Calculated properties

| Compound | Symmetry | System | experiment | Functional | Result |
|---|---|---|---|---|---|
| ScOs2Sb | #225 | - | - | HSE06 with spin-orbit coupling | Eg (HSE06+SOC) 0.00 eV; E_inv (HSE06, negative for inverted bands) -0.07 eV; HSE06 topological band gap 0.00 eV |
| YbAc2S4 | #122 | - | - | r²SCAN | E_form -2.5 eV atom⁻¹ |
| Cs2AgPdCl5 | #123 | - | - | a calculation of effective masses (r2SCAN on HSE06's structure, without spin-orbit coupling) | smallest principal effective mass of holes 0.98 m_0; effective hole mass mh* along the direction of largest mass 1.62 m_0; energy separation to the next band at the valence band maximum 0.27 eV; minimum energy separation to the next conduction band for states near the CBM 3.38 eV; smallest separation ΔE_min to the next band for near-edge hole states 0.09 eV; maximum electron or hole effective mass over all directions (r2SCAN) 1.62 m_0 |
| OsGaAl | #129 | - | - | HSE06 | theoretical band gap 0.7 eV |
| Tb4Sb3 | #220 | - | - | PBEsol, quasi-harmonic to first order | PBEsol mean coefficient of linear thermal expansion (CLTE) between 300 and 1000 K 12.3 ppm/°C; average linear thermal expansion coefficient at 300 K (PBEsol) 11.8 ppm/°C; average Grüneisen parameter at 300 K (PBEsol) 1.65; PBEsol thermal pressure coefficient at 300 K 2.55 MPa/K |
| NiTe4 | #119 | - | - | HSE06 | theoretical band gap 0.0 eV |
| Li2PtTe | #216 | - | - | r2SCAN+rVV10 | total magnetic moment per atom 0.0 μ_B/atom |
| BaMg(CO3)2 | R-3m | - | - | HSE06 | theoretical direct gap Eg^dir 6.15 eV |
| ordered In0.5Ga0.5Se | #160 | - | - | r2SCAN+rVV10 with independent particles and r2SCAN+rVV10's gap | high-frequency dielectric constant ε∞ in the independent-particle approximation 8.01; spread of the absorption onset energy E_onset between polarisations 1.01 eV |
| SrThN2 | P63/mmc | - | - | r2SCAN+rVV10 | mass density 7.97 g cm⁻³; E_compound − E_competing phases 21 meV atom⁻¹; E_coh per atom 6.05 eV atom⁻¹ |
| Sr2C7P | P-1 | wavelength: 633, thickness: 10 | - | r²SCAN | lowest plasma energy ħω_p over all polarisations 0.78 eV; middle principal plasma frequency normalised by the highest 0.84; power reflection coefficient at 633 nm 13 %; −Re(ε)/Im(ε) at a wavelength of 633 nm 0.00; perceptual lightness L* 48; a* (CIE 1976 L*a*b*) -1 |
| Sc2BNH | #166 | - | - | PBE | E_form -1.2 eV atom⁻¹ |
| ferruccite (NaBF4) | #63 | - | formation enthalpy -1844.7 kJ/mol (298 K) | r2SCAN+rVV10 | E_form -3.2 eV atom⁻¹ |
| CaMgSi2N4 | I-4 | - | - | HSE06 | theoretical band gap 5.0 eV |
| Sr2Cd | #139 | - | - | r²SCAN | volume 40 Å³ per atom |
| Ba2ZnO2I2 | C2/m | - | - | an optimally tuned hybrid (PBE-based, with a spin-orbit correction) | min. direct gap minus Eg (optimally tuned hybrid DFT) 0.00 eV |